Calculated properties

Within DFT (LDA), the (11-20) Ca4N2ClI surface (space group No. 166) (slab thickness = 3.7 Å) (remark: doubtful: it includes the strain energy of another functional's geometry) is found to have a surface energy of 0.75 J/m².
the (1 1 0) Ir3Ni surface (space group No. 123) (slab thickness = 3.8 Å) was studied in r2SCAN+rVV10, where its surface energy equals 3.44 J/m².
the (0 0 1) FePt2 surface (space group No. 141) (slab thickness = 5.7 Å) was studied in HISS (remark: doubtful: it includes the strain energy of another functional's geometry), where its surface energy equals 2.19 J/m².
the (10-10) TaWGe surface (space group No. 189) (slab thickness = 18.3 Å) was studied in PET-MAD-S 1.6 (machine-learned potential), where its surface energy equals 2.56 J/m².
The (11-20) surface of Sc4Ag2ZnGa (space group R-3m) (11.8 Å film) was studied in DFT-HSE06 (remark: doubtful: it includes the strain energy of another functional's geometry), where its surface energy equals 1.32 J/m².
Within DFT-PBEsol, the (1 1 0) Sr3CaZn2 surface (space group No. 123) (slab thickness = 5.5 Å) is found to have a surface energy of 0.51 J/m².
Within DFT (LDA), the (1 1 0) WPt3Cu2 surface (space group No. 123) (slab thickness = 5.9 Å) is found to have a surface energy of 2.97 J/m².
Within DFT-PBEsol, the (110) surface of CaCuBi (space group F-43m) (11.6 Å film) is found to have a surface energy of 0.84 J/m².